Computed values

r²SCAN run on a-GaZnO (Ga:Zn = 1:5), Zn atom (bonded to 4 O; 3.65 Å from the defect) at an O vacancy holding two H (charge 0; as two H on metals; the missing O was bonded to 1 Ga and 3 Zn; nearest metals Ga at 1.8 Å, Zn at 2.0 Å, Zn at 2.7 Å, Zn at 2.8 Å and Zn at 3.1 Å) (remark: not checked against measurements; a learned potential made the glass; with the core hole its sign may differ) finished: ΔE_B(Zn 1s, initial state) with respect to the pristine-film Zn average = 0.12 eV, change in the atom's initial-state Zn 1s binding energy on introducing the defect = 0.36 eV
r²SCAN run on a-InZnO (In:Zn = 1:2), Zn atom (bonded to 4 O; 3.62 Å from the defect) (the lower in shift of 2 such) at interstitial H (charge -1; as H on metal; nearest metals Zn at 1.7 Å, Zn at 1.7 Å, Zn at 2.6 Å, Zn at 2.7 Å and Zn at 2.9 Å) (remark: not checked against measurements; a learned potential made the glass; usually not the lowest form at this charge; includes a lasting rearrangement of the glass; without the cell's charged background, about 0.2 eV higher per unit of positive charge; with the core hole its sign may differ) finished: ΔE_B(Zn 1s, initial state) with respect to the pristine-film Zn average = -0.34 eV, change in the atom's initial-state Zn 1s binding energy on introducing the defect = -0.09 eV
r²SCAN run on amorphous Ga-Zn oxide (Ga:Zn = 1:2), Zn atom (bonded to 4 O; 3.28 Å from the defect) at interstitial H (charge -1; as H on metal; nearest metals Zn at 1.7 Å, Zn at 1.8 Å, Zn at 2.7 Å, Zn at 3.0 Å and Zn at 3.3 Å) (remark: not checked against measurements; a learned potential made the glass; usually not the lowest form at this charge; includes a lasting rearrangement of the glass; without the cell's charged background, about 0.2 eV higher per unit of positive charge; with the core hole its sign may differ) finished: ΔE_B(Zn 1s, initial state) with respect to the pristine-film Zn average = -0.32 eV, change in the atom's initial-state Zn 1s binding energy on introducing the defect = 0.11 eV
r²SCAN run on amorphous InGaZnO_x (In/Ga/Zn molar ratio 2/1/3), Zn atom (bonded to 4 O; 3.82 Å from the defect) at an O vacancy holding one H (charge +1; as H on metal; the missing O was bonded to 3 In; nearest metals In at 2.1 Å, In at 2.2 Å, In at 2.6 Å, Ga at 2.7 Å and Ga at 3.2 Å) (remark: not checked against measurements; a learned potential made the glass; without the cell's charged background, about 0.2 eV higher per unit of positive charge; with the core hole its sign may differ) finished: ΔE_B(Zn 1s, initial state) with respect to the pristine-film Zn average = 0.06 eV, change in the atom's initial-state Zn 1s binding energy on introducing the defect = 0.04 eV
r²SCAN run on amorphous In-Ga-Zn oxide (In:Ga:Zn = 5:1:6), Zn atom (neighbours O at 1.96, 2.03 and 2.03 Å; H at 1.68 Å; nearest metal Zn at 2.87 Å; 1.68 Å from the defect) at two interstitial H from a split H2 (charge 0; as one H on metal and a hydroxyl; the metals nearest to either H are Zn at 1.7 Å, Zn at 1.8 Å, In at 2.7 Å, Zn at 2.7 Å and Zn at 2.7 Å) (remark: not checked against measurements; a learned potential made the glass; with the core hole its sign may differ) finished: ΔE_B(Zn 1s, initial state) with respect to the pristine-film Zn average = 0.40 eV, change in the atom's initial-state Zn 1s binding energy on introducing the defect = 0.16 eV